First-principles data

[MACE-MPA-0+D3(BJ) (machine-learned potential)] Sc2YN3 [C2/m], under biaxial strain of +0.5% in the (001) plane: mean atomic volume = 12 Å^3/atom
[PBE+D3(BJ)] ordered WSe1.25Te0.75 [P3m1], -2.25% strain along [1-100], no Poisson relaxation: strain energy per atom = 6.516 meV/atom, uniaxial stress (tension positive) = -4.374 GPa
[PBEsol] Mg3Hg2S4Se [R3m], under biaxial strain of +1% in the (0001) plane: strain along the (0001) plane normal = -1.026 %
[PET-MAD-S 1.6 (machine-learned potential)] AgLi4Br5 [I4/mmm], P = 1 GPa: mean atomic volume = 21 Å^3/atom
[LDA] CuCo2Ru [Imm2], ε_[010] = -4.5%, uniaxial: density of states N(E) averaged over approximately EF ± 0.2 eV = 1.408 states/eV per atom, Fermi velocity averaged over the Fermi surface = 1.975 10⁵ m/s, spin polarization P close to the Fermi level = -6.52 %, highest spin moment of any atom = 0.985 μ_B
[PBE] HfIr3Rh3As4 [Amm2], -1% biaxial strain in the (100) plane: largest Ir–ligand distance in the first coordination shell = 2.972 Å, strain along the (100) plane normal = 1.267 %
[SevenNet-0 (machine-learned potential)] GaAl2AsSb2 [P3m1], -2.25% biaxial strain in the (0001) plane: lowest zone-center optical phonon frequency (negative if imaginary) = 39.03 1/cm
[vdW-DF-cx] L12 Fe3Pt [Pm-3m]: bulk elastic modulus = 174 GPa